## NbRu5NiAl5 [I-4m2], neutral ruthenium vacancy (next to 6 Al, 2 Nb and 6 Ru), 24-atom host supercell, chemical potentials taken from the elemental phases
GAM results
remark: doubtful: it includes the strain energy of another functional's geometry
defect formation energy: 3.4 eV

## Ti5Hf2C2N5 [C2/m], neutral hafnium vacancy, 42-atom host supercell, chemical potentials taken from the elemental phases
PBEsol results
defect formation energy: 4.7 eV

## CuGeF6 [P-1], neutral copper antisite on the germanium site, 32-atom host supercell, chemical potentials taken from the elemental phases
PBEsol results
remark: doubtful
defect formation energy: 5.8 eV

## BaSrZn2Sn2 [P-3m1], neutral zinc antisite on the tin site, 24-atom host supercell, chemical potentials taken from the elemental phases
PET-OMAD-S (machine-learned potential) results
defect formation energy: 1.3 eV

## PtCu2Al [I-4m2], neutral copper antisite on the aluminum site, 32-atom host supercell, chemical potentials taken from the elemental phases
PET-OMAD-S (machine-learned potential) results
defect formation energy: 1.3 eV

## CaY2Ag6 [P6/mmm], neutral interstitial hydrogen, 27-atom host supercell, chemical potentials taken from the elemental phases
r2SCAN results
defect formation energy: -0.1 eV

## VW4Si10 [Fmmm], neutral tungsten vacancy (site 2 of 2), 45-atom host supercell, chemical potentials taken from the elemental phases
r2SCAN results
defect formation energy: 3.8 eV

## Cd5Zn3Se8 [Cm], neutral selenium vacancy (site 8 of 8), 32-atom host supercell, chemical potentials taken from the elemental phases
HSE06 results
remark: doubtful: it includes the strain energy of another functional's geometry
defect formation energy: 3.0 eV

## CaHg2 [P6/mmm], neutral mercury vacancy, Hg-rich environment, 36 atoms per supercell
r2SCAN+SOC results
remark: doubtful: it includes the strain energy of another functional's geometry
defect formation energy: 1.4 eV

## Ga5AlAs2Sb4 [Pmm2], neutral gallium antisite on the antimony site (site 4 of 4), 24-atom host supercell, chemical potentials taken from the elemental phases
r2SCAN results
remark: doubtful
defect formation energy: 1.5 eV

## Mg3Zn8Sn [P3m1], neutral Zn vacancy (site 2 of 4), 36-atom cell, from the pure elements
HSE06 results
remark: doubtful: it includes the strain energy of another functional's geometry
defect formation energy: 0.2 eV

## LiRuBi2O6 [P2_1/c], neutral lithium vacancy, 40-atom host supercell, chemical potentials taken from the elemental phases
r2SCAN results
remark: not the ground state
defect formation energy: 3.8 eV

## Ti4MoAl3 [P4/mmm], neutral aluminum antisite on the molybdenum site, 32-atom host supercell, chemical potentials taken from the elemental phases
r2SCAN results
defect formation energy: 0.2 eV

## Mg7YZn5 [Cm], neutral zinc vacancy (12-fold site), 26-atom host supercell, chemical potentials taken from the elemental phases
PBEsol results
defect formation energy: 1.3 eV

## YSc2N3 [P-3m1], neutral nitrogen vacancy (next to 6 Sc), 24-atom host supercell, chemical potentials taken from the elemental phases
PET-MAD-S 1.6 (machine-learned potential) results
defect formation energy: 4.3 eV

## YScFe2CGe2 [Cm], neutral Fe-on-C antisite, 28-atom cell, from the pure elements
HSE06 results
remark: doubtful: it includes the strain energy of another functional's geometry
defect formation energy: 3.9 eV